Formula  Space group  Case  Theory  Remark  Result
SiH2Cl2 adsorbed on the hydroxylated bixbyite In2O3 (111) surface (3.4 bridging OH nm⁻²)  -  0.56 intact molecules per nm²  ωB97M-V//r2SCAN+rVV10  not checked against measurements; a bond of the surface opens  adsorption energy, defined as E(adsorbate/surface) − E(surface) − E(free adsorbate) -1.72 eV
*Al(CH3CH(CH2)CH3)3F + *RhF5 → *Al(CH3CH(CH2)CH3)2F + *Rh(CH3CH(CH2)CH3)F5 over RhAl(110) (Al/Rh-terminated)  -  -  rev-vdW-DF2  this method missed its lab check; a lower path, on which other bonds change too, may exist; only an estimate, as no saddle converged; a reactant or product has no intact minimum  Ea relative to separately adsorbed reactants 2.23 eV
low-density amorphous SiO2 network  -  one Cl2 molecule, at the bottleneck of one simulation cell, within a ring of 9 Si and 9 O, centered 2.3 Å from the nearest atom of the unperturbed glass, shortest contact Cl···O 2.68 Å  PBE0-D3(BJ) on r2SCAN+rVV10 geometries  not checked against measurements; the glass is a bond-switching model  activation energy of permeability (peak of the lowest-barrier path across the glass, gas-phase reference) 0.86 eV; migration energy Em (deepest site to the peak of the lowest-barrier path across the glass) 1.33 eV
polar orthorhombic HfO2  No. 29  boron atom occupying an oxygen lattice site, 4a Wyckoff site, 3 Hf + 1 O neighbours at a mean 2.21 Å, growth conditions most favourable to the defect, Δμ_B = -1.57 eV, Δμ_O = -5.64 eV  r2SCAN with HSE06 band edges  not checked against measurements  E_form at the VBM (q = +4) -9.00 eV; E_form at the VBM (q = +3) -6.08 eV; E_form at the VBM (q = +2) -2.46 eV; E_form at the VBM (q = +1) 1.41 eV; E_form at the VBM (q = 0) 5.34 eV; E_form at the VBM (q = -1) 9.53 eV
N dopant at the O site of amorphous In-Zn-O with cation ratio In:Zn = 1:2  -  averaged across sites  DD-PBE0  a learned potential made the glass; not checked against measurements, and a related check on crystals missed; a single hole may be bound too weakly  correlation energy U -0.22 eV
InGaZnO4 in the amorphous phase  -  In atom (bonded to 5 O; 3.73 Å from the defect) at interstitial H (charge -1; as a hydroxyl; nearest metals Zn at 2.4 Å, Ga at 2.4 Å, Zn at 2.5 Å, In at 2.7 Å and In at 2.8 Å)  r2SCAN  such values missed their lab check, which had only other elements; a learned potential made the glass; metals trap two of the electrons, and in HSE06 such forms are almost never as stable as charge +1  quadrupole coupling constant C_Q of ¹¹⁵In -308 MHz; asymmetry parameter η of the electric field gradient tensor 0.88
amorphous In-Ga-Zn oxide (In:Ga:Zn = 4:2:3)  -  O atom (bonded to 2 In, 1 Ga and 2 Zn at 1.96 to 2.50 Å), defect-free, quenched sample 6  r2SCAN  such values missed their lab check; a learned potential made the glass  electric quadrupole coupling constant C_Q of the O-17 nucleus -2.37 MHz; asymmetry parameter η of the electric field gradient tensor 0.65
(212) twin boundary in rutile TiO2  -  -  r2SCAN  may depend on the cell's size  largest interstitial void radius, measured to the nearest nucleus 2.12 Å